DFT results

Formula  Symmetry  System  Functional  Remark  Result  measured
ordered ZnS0.5Se0.5  P-4m2, No. 115  (001)-plane biaxial strain: +0.5%  HSE06@PBE  -  computed smallest direct gap 2.501 eV  -
GaScO3  P3m1  -  r2SCAN  -  hole mass (harmonic mean over directions) 1.057 m_e  -
Hf3Si5C4Ge4  P3m1, No. 156  at a pressure of 5 GPa  r2SCAN  -  lattice constant a 3.476 Å; lattice constant c 25.20 Å; density 6.391 g/cm³; mean distance to the nearest neighbour 2.108 Å; mean distance from the Hf site to its first shell of neighbours 2.099 Å  -
ordered W0.5Mo0.5O3  -  two-dimensional structure  HSE06  doubtful  electron affinity 7.34 eV  -
rock-salt PbSe  -  (111)-plane biaxial strain: -1%  PBE  -  lattice constant a 6.198 Å; density 7.986 g/cm³; mean distance to the nearest neighbour 3.099 Å; shortest distance from Se to its first shell of neighbours 3.099 Å; longest distance from Se to its first shell of neighbours 3.099 Å; strain normal to the (111) plane 1.004 %  unstrained PbSe (Fm-3m): density = 8.15 g/cm³ (300 K); unstrained PbSe (cubic, Fm-3m): a = 6.124 Å (299 K)
PdPtAsI  -  two-dimensional structure, under an in-plane biaxial strain of -1%  PET-OMAD-S (machine-learned potential)  -  energy relative to the unstrained cell 2.303 meV/atom; mean in-plane stress, positive in tension -1.087 N/m  -
Pb2TiNbO6  P4/mmm, No. 123  -  r2SCAN  -  density of states within about 0.2 eV of the Fermi level 0.223 states/eV per atom  -
Hf5Nb3  Pm, No. 6  at a pressure of 20 GPa  r2SCAN  -  density of states within about 0.2 eV of the Fermi level 0.950 states/eV per atom  -